amorphous 4:2:3 indium-gallium-zinc oxide, In atom (neighbours O at 2.10, 2.11, 2.13, 2.24 and 2.25 Å; nearest metal Zn at 3.06 Å; 2.46 Å from the defect) at an O vacancy (charge +1; the missing O was bonded to 1 In, 1 Ga and 1 Zn; nearest metals Ga at 1.9 Å, Zn at 2.4 Å, In at 2.5 Å, Zn at 2.9 Å and In at 3.5 Å) by r2SCAN meta-GGA (remark: a learned potential made the glass; it may ionize in a larger cell; this form is never the stable one in HSE06) → net s spin on the atom (in its PAW sphere) 0.004 electrons, net p spin on the atom (in its PAW sphere) 0.002 electrons, net d spin on the atom (in its PAW sphere) 0.002 electrons
C in Fd-3m, manganese on a lattice site, charge -1 by PBEsol (partly with r²SCAN force constants) + T-matrix (remark: not checked against measurements; from a small supercell, whose images affect the defect strongly) → resonant phonon-scattering frequency 8.3 THz
gaseous SnCl(NMe2), name: chloro(dimethylamido)tin by ωB97X-D3(BJ) → Hirshfeld charge on the Sn atom 0.41 e, Hirshfeld charge on the Cl atom -0.26 e, Hirshfeld charge on the dimethylamido ligand -0.15 e
monoclinic hafnium oxide, nickel dopant on a hafnium site (NiHf), net spin 2 μB at charge -2 and 1 μB at charge -3 by HSE06 hybrid DFT → transition level above valence band (-2/-3) 5.38 eV, transition level below conduction band (-2/-3) 0.34 eV
silicon (Si), magnesium on a lattice site (MgSi), charge -1, C3v but nearly Td symmetry, atom: the defect's Mg, with 4 Si as neighbours by r2SCAN meta-GGA (remark: a nearby empty level may soften the modes too much) → single-atom (Einstein) wavenumber (stiffest axis, with all other atoms held) 309 cm-1, single-atom (Einstein) wavenumber (middle axis, with all other atoms held) 286 cm-1, single-atom (Einstein) wavenumber (softest axis, with all other atoms held) 248 cm-1, single-atom (Einstein) wavenumber (stiffest axis, with all other atoms held, 64-site cell, one k-point) 308 cm-1
magnesium oxide (MgO) in #225, in tension along [110], other stresses relaxed by r2SCAN meta-GGA → strain energy (at 15% tensile strain) 153.2 meV/atom
gas-phase reaction SbI3 + HF → SbFI2 + HI by ωB97M(2)//PBE0-D3(BJ) (remark: not checked against measurements; the barrier from the reactants' complex may be much higher) → activation enthalpy at 298 K (one step, from separated reactants) 73.9 kJ/mol
reaction 7/2 [AlH(CH3)2]2(g) + TiF4(g) → TiAl2(s) + 4 Al(CH3)2F(g) + AlH2(CH3)(g) + 5 CH4(g) by ωB97M(2) with measured sublimation enthalpies and rev-vdW-DF2's formation energy of the solid (remark: the same calculation in ωB97M-V missed its lab check) → reaction enthalpy at 298 K -1.81 eV
gas-phase ion-pair formation e⁻ + InMe(OMe)2 → InMe(OMe)⁺ + OCH3⁻ + e⁻ by r²SCAN-D4//ωB97X-D3(BJ) (remark: not checked against measurements) → thermochemical threshold energy at 0 K 8.08 eV
scandium trialuminide (Al3Sc) in #221, molybdenum on an aluminum site at an antiphase domain boundary lying on (111), with a shift of 1/2[1-10] by RPBE on rescaled r²SCAN geometries (VASP) (remark: not checked against measurements) → segregation energy (on the site nearest the fault plane, negative if bound) 0.001 eV, segregation energy (on the lowest site near the fault, negative if bound) -0.851 eV
gas-phase reaction InCl(OiPr)2 → InCl(OiPr) + OiPr by a collision-limit estimate on ωB97M-V//PBE0-D3(BJ) (remark: not checked against measurements) → log10 of an upper bound on the high-pressure rate constant in s⁻¹ (200 °C) -12.5, log10 of an upper bound on the high-pressure rate constant in s⁻¹ (300 °C) -6.7, log10 of an upper bound on the high-pressure rate constant in s⁻¹ (400 °C) -2.7
gas-phase reaction AlF(OH)2 → Al(OH)2 + F by a collision-limit estimate on ωB97M-V//PBE0-D3(BJ) (remark: not checked against measurements) → log10 of an upper bound on the high-pressure rate constant in s⁻¹ (200 °C) -55.6, log10 of an upper bound on the high-pressure rate constant in s⁻¹ (300 °C) -42.9, log10 of an upper bound on the high-pressure rate constant in s⁻¹ (400 °C) -34.1
gas-phase DEA pathway from Hf(CF3)Cl3 to the fragment anion CF3⁻ and its neutral counterpart HfCl3 by r²SCAN-D4//ωB97X-D3(BJ) (remark: not checked against measurements) → thermochemical threshold energy at 0 K 1.48 eV
O⁻ + V(NH2)2⁺ ion-pair channel of gas-phase VO(NH2)2 under electron impact by PBE0-D3(BJ)//ωB97X-D3(BJ) (remark: not checked against measurements) → thermochemical threshold energy at 0 K 11.90 eV
zinc-blende Si0.5Ge0.5 in #216, oxygen-phosphorus pair (O_i–P_Ge), an ordered alloy, charge +1 by r2SCAN meta-GGA (remark: such values missed their lab check; one k-point can split like atoms by about 0.3 eV) → initial-state Ge 2p binding-energy shift from the perfect crystal (one atom 5.2 Å from the defect's centre) 0.22 eV
gas-phase reaction BH2OH → BHOH + H by a collision-limit estimate on PBE0-D3(BJ) with Lindemann falloff (remark: not checked against measurements) → log10 of an upper bound on the rate constant in s⁻¹ (300 °C, in 100 Pa of N2) -24.3